Calculated properties

a Si dangling bond (backed by three C) near the interface of SiO2 on 4H-SiC(11-20), 0.8 Å into the 4H-SiC from interface 1, total charge 0, reaction: Si-H + H′2 → Si-H′ + HH′ | RPBE (remark: one path at one site in one model; an end point may not be fully relaxed; the same calculation in HSE06 missed its lab check) | E_TS − E_IS: 2.59 eV
As• defect bonded to one each of Al, Ga and In near the Al2O3/In0.5Ga0.5As(001) (As-terminated) interface, 1.1 Å into the In0.5Ga0.5As from interface 1, the upper As-terminated (001) face of In0.5Ga0.5As against Al2O3, total charge 0, reaction: among the atoms of As• + NH3, a step that breaks As-As and N-H and forms As-H and As-N | LC-ωPBE (remark: one path at one site in one model; a more direct path may be much lower; an end point may not be fully relaxed; not checked against measurements) | E_TS − E_IS: 1.18 eV | activation energy for the reverse reaction, E_a,r: 0.55 eV
SiO2 on Si0.5Ge0.5(001) with the in-plane lattice parameter of the Si0.5Ge0.5 fixed to that of Si, Si dangling bond (backed by two Si and one Ge, a centre of the Pb family) near the interface, 0.9 Å into the Si0.5Ge0.5 from interface 1, total charge 0, reaction: Si-Cl + H2O → Si-OH + HCl | RPBE (remark: one path at one site in one model; not checked against measurements) | E_TS − E_IS: 0.62 eV | activation energy for the reverse reaction, E_a,r: 0.13 eV | reaction energy: 0.49 eV
oxygen vacancy near the HfO2/Si(001) interface, 1.1 Å into the amorphous HfO2 from interface 1, the upper (001) face of Si against HfO2, total charge +2, reaction: H in the O vacancy + H on a nearby anion → the vacancy + H2 | DFT (r2SCAN) (remark: one path at one site in one model; the H2 is bound to the site; not checked against measurements) | E_TS − E_IS: 2.70 eV
three-coordinated Ge defect (2 × Ge, 1 × O neighbors) near the interface of Ge(001) with HfO2, 0.4 Å into the Ge from interface 2, the lower (001) face of Ge against HfO2, total charge 0, reaction: Ge• + H2O → Ge-OH + H | r2SCAN+rVV10 (remark: one path at one site in one model; the start was held apart, and is no minimum; the released atom ends up bonded, not free; may include a change elsewhere in the stack; more than one step, with one saddle converged; the path dips below its start; not checked against measurements) | E_TS − E_IS: 0.78 eV
Si dangling bond (backed by two Si and one O) near the interface of SiO2 on Si(001) under 1.5% biaxial compression, 0.7 Å into the Si from interface 2, total charge 0, reaction: Si• + H2 → Si-H + H | hybrid DFT (HSE06) (remark: one path at one site in one model; the released atom ends up bonded, not free; this method missed its lab check) | E_TS − E_IS: 0.43 eV | activation energy for the reverse reaction, E_a,r: 0.41 eV | reaction energy: 0.01 eV
Si dangling bond (two O neighbors and one Si neighbor) near the interface between SiO2 and Si0.75Ge0.25(110) pseudomorphically strained to Si, 1.4 Å into the amorphous SiO2 from interface 1, total charge 0, reaction: Si-Cl + H2O → Si-OH + HCl | r2SCAN+rVV10 (remark: one path at one site in one model; a higher saddle may be missing; not checked against measurements) | E_TS − E_IS: 1.02 eV | activation energy for the reverse reaction, E_a,r: 1.05 eV
an O vacancy near the interface of amorphous Al2O3 on amorphous SiO2, 0.5 Å into the amorphous SiO2 from interface 1, total charge 0, reaction: the O vacancy + H2 → 2 H on its cations | hybrid DFT (HSE06) (remark: one path at one site in one model; not checked against measurements) | E_TS − E_IS: 2.44 eV | activation energy for the reverse reaction, E_a,r: 2.76 eV | reaction energy: -0.31 eV
an O dangling bond (backed by two Al) near the interface of amorphous Al2O3 on monolayer MoS2, 1.2 Å into the amorphous Al2O3 from interface 1, total charge 0, reaction: O-H → bare O + H on a nearby anion | r2SCAN+rVV10 (remark: one path at one site in one model; not checked against measurements) | E_TS − E_IS: 0.11 eV
Si dangling bond with three Si back-bonds in the near-interface region of Si(001) covered by HfSiO4, 0.6 Å into the Si from interface 1, the upper (001) face of Si against HfSiO4, total charge 0, reaction: among the atoms of Si• + HCl, a step that breaks Cl-H and forms Si-H | HISS (remark: one path at one site in one model; a more direct path may be much lower; not checked against measurements) | E_TS − E_IS: 0.23 eV
N DB with three Ga back bonds near the SiO2/Al0.25Ga0.75N interfaces on the polar faces, 1.0 Å into the Al0.25Ga0.75N from interface 2, the N face, (000-1), of Al0.25Ga0.75N against SiO2, total charge 0, reaction: N-H + H′2 → N-H′ + HH′ | DFT (r2SCAN) (remark: one path at one site in one model; not checked against measurements) | E_TS − E_IS: 3.41 eV | activation energy for the reverse reaction, E_a,r: 3.41 eV | reaction energy: 0.00 eV
oxygen vacancy near the interface between a HfO2/SiO2 stack and Si0.75Ge0.25(001) strained to the silicon lattice, 0.3 Å into the Si0.75Ge0.25 from interface 1, the upper (001) face of Si0.75Ge0.25 against SiO2, total charge 0, reaction: Si-Si + H2 → Si-H + H-Si | DFT (r2SCAN) (remark: one path at one site in one model; not checked against measurements) | E_TS − E_IS: 2.37 eV | activation energy for the reverse reaction, E_a,r: 1.56 eV | reaction energy: 0.81 eV
regular Si–N bond, near-interface, Si3N4 on Al0.25Ga0.75N polar faces, 1.1 Å into the amorphous Si3N4 from interface 2, the N face, (000-1), of Al0.25Ga0.75N against Si3N4, total charge 0, reaction: among the atoms of Si-N + a free H atom, a step that forms N-H | LC-ωPBE (remark: one path at one site in one model; a more direct path may be much lower; an end point may not be fully relaxed; the start is hardly a minimum; the climb out of an intermediate well exceeds this barrier; more than one step, with one saddle converged; not checked against measurements) | E_TS − E_IS: 0.03 eV
an O vacancy near the interface of amorphous SiO2 on monolayer MoS2, 4.5 Å into the amorphous SiO2 from interface 1, total charge +1, reaction: Si-H-Si → Si-Si + H on a nearby anion | HSE06+D3(BJ) (remark: one path at one site in one model; not checked against measurements) | E_TS − E_IS: 2.05 eV
an O vacancy near the interface of GeO2 on Ge(001), 1.9 Å into the amorphous GeO2 from interface 1, total charge 0, reaction: Ge-Ge + H2O → Ge-OH + H-Ge | DFT (r2SCAN) (remark: one path at one site in one model; may include a change elsewhere in the stack; not checked against measurements) | E_TS − E_IS: 1.66 eV
threefold As with two Ga and one As neighbour, carrying a dangling bond, near the interface of Al2O3 on As-terminated GaAs(001), 1.6 Å into the GaAs from interface 2, the lower As-terminated (001) face of GaAs against Al2O3, total charge +1, reaction: As-H + H in a bond of the channel → bare As + H2 | HISS (remark: one path at one site in one model; a route with other bond changes is lower; the bonds that change differ from those named; an end point may not be fully relaxed; not checked against measurements) | E_TS − E_IS: 2.41 eV | activation energy for the reverse reaction, E_a,r: 0.95 eV